Simulation summary

formula  symmetry  case  method  remark  result
tetragonal Sr₂MgPd₄Si₃  P-4m2  Mg_Si⁰ (5-fold site), 40 atoms per supercell, pure elements as reference  SevenNet-l3i5 (machine-learned potential)  -  E_f 0.37 eV
MgCN2  I-42d  (110) surface, 9.5 Å film  vdW-DF2  doubtful: the cells may differ in a second way, such as a distortion that only some of them made, so their differences needn't come from the stated change  E_vac − E_CBM 2.55 eV
InGaSb2Se2Te4  Pm  -  PET-OMAD-S (machine-learned potential)  doubtful: it includes the strain energy of another functional's geometry  formation enthalpy -0.21 eV per atom
YScCu2O4  P-3m1  (11-20) surface, 5.0 Å film  HSE06 hybrid DFT  -  computed E_gap 3.18 eV
BaLa2Mn2O7  I4/mmm  neutral Mn vacancy, 24-atom cell  vdW-DF-C09  -  electronic density of states near the Fermi level (within about 0.4 eV) 0.263 states/eV per atom; spin polarization near the Fermi level 91.66 %; total magnetic moment per cell 9 Bohr magnetons; largest single-site spin moment (m_max) 2.789 Bohr magnetons
rhombohedral CsTcF₆  R-3m  -  r2SCAN meta-GGA  -  lattice parameter a 7.950 Å; c-axis length 7.935 Å; ρ 3.955 g/cm³; nearest-neighbor distance averaged over all atoms 2.027 Å; mean interatomic distance between cesium and its 12 nearest neighbouring atoms 3.162 Å
triclinic TaNbC₂  P-1  V_Ta⁰ (site 2 of 2), 32 atoms per supercell, pure elements as reference  DFT (PBEsol)  -  E_f 5.06 eV
tetragonal LiCd₂AlSe₄  I-4  V_Se⁰, 40 atoms per supercell, pure elements as reference  HSE06 hybrid DFT  doubtful: it includes the strain energy of another functional's geometry  E_f 3.28 eV
hexagonal Zr₃Ta₂Ge₃  P6₃/mcm  Y_Zr, substituted fraction x = 1/12  DFT (PBEsol)  -  ΔE_sub 0.13 eV
tetragonal Sr₄Au₃Bi  I4/mmm  Bi_Sr⁰, 32 atoms per supercell  r2SCAN meta-GGA  -  maximum host-atom displacement Δr_max 0.430 Å
HfAuAg  -  (110)-oriented film, t ≈ 8 Å, outermost Ag atoms replaced with Cu  HSE06 hybrid DFT  -  work function 4.35 eV
Rb2LiRhH6  P-3m1  (11-20) surface, 5.9 Å film  HSE06 hybrid DFT  -  computed E_gap 3.73 eV
Zr6IrCu5  Cmmm  (010) surface, 20.4 Å film  r²SCAN+SOC  -  electronic density of states near the Fermi level (within about 0.2 eV) 0.976 states/eV per atom
hexagonal terbium(III) oxide (0001)  -  5.8 Å thick  PBEsol+SOC  -  electronic density of states near the Fermi level (within about 0.2 eV) 2.724 states/eV per atom; largest single-site spin moment (m_max) 5.738 Bohr magnetons; maximum absolute local orbital moment 1.577 Bohr magnetons
BaSb2P  C2/m  -  r2SCAN meta-GGA  -  lattice parameter a 12.40 Å; b-axis length 8.613 Å; c-axis length 5.350 Å
rhombohedral Co₂Ni₂Cu₃  R-3m  -  PBEsol+DMFT  -  max. long-lived d moment (PM state) 0.913 Bohr magnetons; max. instantaneous d moment 1.627 Bohr magnetons